Computed values

When InAlSb2 in R3m is calculated with PBE, the lattice constant a is 4.543 Å and the lattice constant c is 22.26 Å.

When the point defect Zn_Si in Zr2Si in I4/mcm, no. 140 (1 out of 8) is calculated with PBEsol, the lattice constant a is 6.546 Å, the lattice constant c is 5.288 Å, the mean distance from the doped site to its 10 nearest neighbours is 2.785 Å and the change in volume per atom is 0.373 %.